Computed values

Crystal  Case  Theory  Remark  C_Q(⁶⁷Zn) [MHz]
amorphous InGaZnO4 (cooled at 270 K/ps)  Zn atom (bonded to 4 O at 1.97 to 2.02 Å), defect-free, quenched sample 2  HSE06 on r²SCAN geometries  such values missed their lab check; a learned potential made the glass  13.5